DFT results

Within r2SCAN, Cu2BeSiSe4 [I-4] is found to have a Raman shift of the strongest line above 50 cm⁻¹ of 217 1/cm, a differential Raman cross-section per unit volume of the most intense peak above 50 cm⁻¹ of 5135.7 10⁻⁹ per cm and steradian, a total Raman scattering efficiency above 50 cm⁻¹ (excluding LO modes) of 11752.2 10⁻⁹ per cm and steradian and a fraction of the total integrated Raman intensity in the strongest peak of 44 %.